| compound | symmetry | system | theory | computed E_gap [eV] | experiment |
|---|---|---|---|---|---|
| MgCd₃Se₃Te | P3m1 | - | HSE | 1.23 | - |
| HfZrTaSe6 | P3m1 | - | OFR2 | 0.00 | - |
| BaBi2ZrO6 | R3 | - | HSE | 4.13 | - |
| Ga7N3As3Sb | Imm2 | - | r²SCAN | 0.00 | - |
| TlSe-type InGaTe₂ | - | (100) plane strained biaxially by -1% | SOGGA | 0.00 | - |
| Si2CN4 | Aea2 | - | GGA-PBEsol | 4.29 | - |
| C₁₆H₈N₂ | P-1 | under 3 GPa | non-SCC DFTB+LJ (tight binding) | 1.92 | - |
| Re₂VS₄Te₂ | P3m1 | - | HSE06+D3(BJ) | 0.00 | - |
| half-Heusler HfIrSb | F-43m | - | HSE12s | 1.64 | - |
| PbGe3SSe3 | Cm | - | HSE | 0.48 | - |
| Sc₆CuGa₂ | P-62m | - | MS1 | 0.00 | - |
| MgNi2 | Pnma | - | r²SCAN | 0.00 | - |
| Ir3AgCu2 | P3m1 | +1% biaxial strain in the (10-10) plane, other dimensions held | r²SCAN | 0.00 | - |
| MnTiF₆ | P-1 | (010) plane strained biaxially by -2% | HSE12s | 4.19 | - |
| La₂RhGa₄Ge₂ | I4/mmm | - | GGA-PBEsol | 0.00 | - |
| Zr₂TiCu₃ | P4/mmm | - | HSEsol | 0.00 | - |
| TiMo₃S₂Te₆ | P3m1 | under 3 GPa | HSE | 0.00 | - |
| Si₅P | - | sheet, with the lattice vectors of As₅P | HSE | 0.00 | - |
| H₈TiN₂F₆ | P-3m1 | - | r²SCAN+D3(BJ) | 5.47 | - |
| WMoO₆ | P4/mmm | under 7.5 GPa | GGA-PBEsol | 0.00 | - |
| C₆Br₄O₆Ru₂ | C2/m | shear strain of +2.4% between the [100] and [010] directions | r²SCAN0+SOC | 4.46 | - |
| rock-salt ZnO | - | ε_[001] = +1.5%, uniaxial | WC | 0.79 | unstrained ZnO (P63mc): band gap 3.2 eV (300 K) |
| Al₄BPAs₄ | Imm2 | - | TASK | 1.25 | - |
| BaCaCdP2 | Cmc21 | - | B1WC | 1.67 | - |